First-principles data

| formula | case | functional | remark | ¹⁷O quadrupole coupling C_Q (eQV_zz/h) [MHz] |
|---|---|---|---|---|
| low-density amorphous InGaZnO4 (5.53 g/cm³) | O atom (bonded to 3 In at 2.09 to 2.16 Å), sample 3, generated by quenching, no defect introduced | LAK on r2SCAN geometries | such values missed their lab check; a learned potential made the glass | 2.96 |